Calculated properties

Within r2SCAN+DMFT at 600 K with a fixed double counting, Ti3Mn2N (R32) (double counting: fixed, bands: r2scan, kelvin: 600) is found to have a minimum of the magnetic-ion character at the VBM and at the CBM (DMFT, 0 if gapless or if the gap is set by a wide band) of 0.00 %. MoN2Ni (Amm2) was studied in r2SCAN+DMFT at 600 K with a fixed double counting, where its minimum of the magnetic-ion character at the VBM and at the CBM (DMFT, 0 if gapless or if the gap is set by a wide band) equals 0.00 %.